Within HSE06, cubic barium nickel oxide (BaNiO3) [No. 221] (remark: doubtful) is found to have a highest zone-centre vibration of the computed cell of 351.5 cm⁻¹. monoclinic PbGe<sub>2</sub>STe<sub>2</sub> [Cm] was studied in MACE-MPA-0 (machine-learned potential), where its highest zone-centre vibration of the computed cell equals 213.2 cm⁻¹. Within MACE-MPA-0 (machine-learned potential), hexagonal Pt-Pb compound PtPb [P6<sub>3</sub>/mmc] is found to have a highest zone-centre vibration of the computed cell of 135.9 cm⁻¹. orthorhombic Si<sub>3</sub>Ge<sub>2</sub>C [Imm2] was studied in SevenNet-l3i5 (machine-learned potential) (remark: doubtful: it relaxed to a cell whose proportions differ from the given one's by over 8%), where its highest zone-centre vibration of the computed cell equals 654.4 cm⁻¹ and its energy of mixing from Si5C and Ge5C in the Imm2 structure equals -110.9 meV/atom.